Calculated properties

We ran HSE06 hybrid DFT on Zr2TeSe6 [C2/m] and found that its calculated smallest direct gap is 1.384 eV and its hole mass (harmonic mean over directions) is 0.848 m_e.